When CrSi in P6₃/mmc, #194 is calculated with SCAN (remark: doubtful: it includes the strain energy of another functional's geometry), the energy relative to the P213 structure is 674.6 meV/atom. When fluorite-type SiO₂ in Fm-3m, #225 is calculated with SevenNet-l3i5+D3(BJ) (machine-learned potential), the energy relative to the P213 structure is 1143 meV/atom. We ran DFT-LDA on CoSi in F-43m, #216 (remark: doubtful: it includes the strain energy of another functional's geometry) and found that its energy relative to the P213 structure is 1177 meV/atom. We ran r²SCAN on NiSi in Fm-3m, #225 (remark: doubtful: it includes the strain energy of another functional's geometry) and found that its energy relative to the P213 structure is 477.2 meV/atom. When MnSi in F-43m, #216 is calculated with SevenNet-l3i5 (machine-learned potential), the energy relative to the P213 structure is 1299 meV/atom. We ran GGA-PBE on RuSi in P6₃/mmc, #194 (atoms initially in the NiAs-type arrangement) (remark: doubtful: it includes the strain energy of another functional's geometry) and found that its energy relative to the P213 structure is 229.0 meV/atom. We ran DFT-LDA on OsSi in P6₃/mmc, #194 (atoms initially in the NiAs-type arrangement) and found that its energy relative to the P213 structure is 369.2 meV/atom. When FeSi in P63/mmc (started as NiAs type) is calculated with CHGNet 0.3.0 (machine-learned potential), the energy relative to the P213 structure is 81.68 meV/atom. We ran GGA-PBE on RuGe in P63/mmc (started as wurtzite) (remark: doubtful: it includes the strain energy of another functional's geometry) and found that its energy relative to the P213 structure is 501.4 meV/atom.